{"compound": "RbPb2I5", "space_group": "I4/mcm", "method": "G0W0 with the Bethe-Salpeter equation (from r2SCAN)", "calculated optical gap by G0W0 and the Bethe-Salpeter equation [eV]": 3.08, "energy of the lowest direct exciton by G0W0 and the Bethe-Salpeter equation [eV]": 3.17, "calculated binding energy of the exciton that the optical gap counts [eV]": 0.23}
{"compound": "TlIn5GaO9F3", "space_group": "P1", "method": "G0W0 with the Wannier-Mott model (from r2SCAN)", "remark": "with the binding by the Wannier-Mott model", "calculated optical gap by G0W0 and the Bethe-Salpeter equation [eV]": 2.62, "energy of the lowest direct exciton by G0W0 and the Bethe-Salpeter equation [eV]": 2.68}